DFT results

RuH(PF2)(PF3)2* → RuH(PF2)(PF3)* + PF3* on Ru(0001); harmonic transition-state theory on RPBE//rev-vdW-DF2 (remark: an earlier saddle may be higher); base-10 logarithm of the forward reaction rate constant in s⁻¹ at 200 °C 2.4; base-10 logarithm of the forward reaction rate constant in s⁻¹ at 300 °C 4.2; base-10 logarithm of the forward reaction rate constant in s⁻¹ at 400 °C 5.5; log10(k_rev/s⁻¹) at 300 °C, per site at unit coverages 3.5
surface reaction CH2C(O)CHC(CH)O* + O* ⟶ CH2C(O)CHC(C)O* + OH* on the Mo(321) slab; harmonic transition-state theory on r2SCAN+rVV10//rev-vdW-DF2 (remark: the same calculation in rev-vdW-DF2 missed its lab check on barriers); log10 of the site-normalized forward rate constant in s⁻¹ at unit coverages, 200 °C 0.4; log10 of the site-normalized forward rate constant in s⁻¹ at unit coverages, 300 °C 2.7; log10 of the site-normalized forward rate constant in s⁻¹ at unit coverages, 400 °C 4.2; log10(k_rev/s⁻¹) at 300 °C, per site at unit coverages 3.9